| crystal | symmetry | system | functional | remark | length of the most stretched Ru–O bond at 17.5% tensile strain [Å] | length of the most stretched Ru–O bond at 20% tensile strain [Å] | length of the most stretched Ru–O bond at 22.5% tensile strain [Å] | length of the most stretched Ru–O bond at 25% tensile strain [Å] | length of the most stretched Ru–O bond at 27.5% tensile strain [Å] | length of the most stretched Ru–O bond at 30% tensile strain [Å] |
|---|---|---|---|---|---|---|---|---|---|---|
| ruthenium oxide (RuO2) | P42/mnm | rutile-type structure, uniaxial tension along [100], other stresses relaxed | r²SCAN | run without spin, though a magnetic state lies lower at the highest stress; past the first instability in r2SCAN | 2.021 | 2.046 | 2.078 | 2.117 | 2.162 | 2.211 |